[r2SCAN+DMFT at 600 K with a fixed double counting, paramagnetic] Al3Mn (No. 139), double counting: fixed, bands: r2scan, kelvin: 600: energy gap from paramagnetic DMFT = 0.0 eV, maximum persistent local magnetic moment along one axis in the paramagnetic state (DMFT) = 1.56 μ_B, highest DMFT-calculated instantaneous local moment along the quantization axis = 2.32 μ_B; vs experiment: Al3Mn (phase not stated): band gap 0 eV (metallic, no gap)
[DFT-r2SCAN] B12LiMnSi2 (No. 62): formation energy = -0.09 eV/atom
[r2SCAN+rVV10] Fr4Sr3CaBi4 (Pm): modulus of rigidity = 11.2 GPa, Young's modulus E = 28.5 GPa
[r2SCAN+rVV10] LaHf3As4 (R-3m): mean atomic volume = 21.8 Å³ per atom
[optB86b-vdW] KBiTe (R-3m): mean atomic volume = 45.0 Å³ per atom
[DFT-r2SCAN] Ga2O (P-3m1): magnetization M = 0.00 μ_B/atom
[DFT-r2SCAN] W2B (I4/mcm): theoretical density = 17.09 g cm⁻³, signed distance to the hull of all other phases (positive above) = -13 meV/atom, cohesive energy Ec = 7.64 eV/atom, DOS at EF = 0.54 per eV per atom; vs experiment: density 17.14 g/cm³ (γ, tetragonal)
[r2SCAN+rVV10] Ni2Sc2Te5 (No. 12): formation energy = -0.75 eV/atom
[r2SCAN+U] ScGaTiO5 (P21/c): mean atomic volume = 10.1 Å³ per atom
[DFT-r2SCAN] AlNO4 (No. 176): mean atomic volume = 15.6 Å³ per atom
[DFT-r2SCAN] AlCo2Fe (No. 123): magnetization M = 1.29 μ_B/atom; vs experiment: AlCo2Fe (Fm-3m): saturation moment per atom 1.38 μB (at 4.2 or 5 K)
[DFT-r2SCAN] Co3DyMn2 (No. 191): theoretical density = 8.36 g cm⁻³, signed distance to the hull of all other phases (positive above) = 95 meV/atom, DOS at EF = 0.60 per eV per atom
[DFT-r2SCAN] Ge3MoP5 (No. 194): magnetization M = 0.00 μ_B/atom
[DFT-r2SCAN] CuSrTi (No. 139) (remark: the magnetic order is undecided): magnetization M = 0.01 μ_B/atom
[DFT-r2SCAN] Mn3WN4 (P-43m): magnetization M = 0.00 μ_B/atom
[r2SCAN+rVV10] Cu5GaO3S (No. 7): theoretical density = 6.27 g cm⁻³, signed distance to the hull of all other phases (positive above) = 79 meV/atom, cohesive energy Ec = 4.32 eV/atom
[DFT-r2SCAN] AuFeNi2 (No. 139): mean atomic volume = 12.7 Å³ per atom
[DFT-r2SCAN] MoPt2Ti (No. 11): theoretical density = 14.38 g cm⁻³, signed distance to the hull of all other phases (positive above) = 34 meV/atom, cohesive energy Ec = 6.13 eV/atom, DOS at EF = 0.45 per eV per atom
[r2SCAN+U] Cu2In2MnO6Zn (No. 6): modulus of rigidity = 30 GPa, Young's modulus E = 83 GPa
[DFT-r2SCAN] MnO5SiY(100) surface (No. 15): surface energy γ = 0.74 J/m2
[r2SCAN+rVV10] PoSeTe(011) surface (No. 11) (remark: perhaps lowered by a distortion): surface energy γ = 0.24 J/m2
[DFT-r2SCAN] Ge3Nb7 (No. 11): magnetization M = 0.00 μ_B/atom
[r2SCAN+rVV10] SbSe2Tl (No. 11): theoretical density = 7.15 g cm⁻³, cohesive energy Ec = 3.02 eV/atom
[DFT-r2SCAN] Be5CN2 (No. 166): mean atomic volume = 6.5 Å³ per atom
[r2SCAN+DMFT at 600 K, paramagnetic] Cr2O5 (Pmmn), double counting: following, bands: r2scan, kelvin: 600: paramagnetic DFT+DMFT gap = 0.0 eV, maximum persistent local magnetic moment along one axis in the paramagnetic state (DMFT) = 0.24 μ_B, highest DMFT-calculated instantaneous local moment along the quantization axis = 1.69 μ_B
[DFT-r2SCAN] AlFeRh2 (No. 123): largest atomic magnetic moment = 3.43 μ_B, saturation magnetisation μ_0M_s = 0.98 T, magnitude of the spin polarization at the Fermi level = 43 %, energy by which FM order is favored over the best competing order = 17 meV per magnetic atom
[r2SCAN+rVV10] rhombohedral barium cyanamide: formation energy = -0.92 eV/atom; vs experiment: BaCN2 (phase not stated): formation enthalpy -63.6 kcal/mol (298 K)
[an optimally tuned hybrid (PBE-based, with a spin-orbit correction)] MgTe (I-43m): offset of the lowest direct gap above the band gap, calculated with the optimally tuned hybrid = 0.17 eV
[DFT-r2SCAN] GeMo2N4 (No. 119): formation energy = -0.29 eV/atom
[r2SCAN+rVV10] ZrZnBi (P4/nmm), no spin: formation energy = -0.12 eV/atom
[DFT-r2SCAN] Fe6Ge2B (P-62m): bulk modulus B0 = 180 GPa
[DFT-r2SCAN] Li8V5S14 (P21/m): bulk modulus B0 = 51 GPa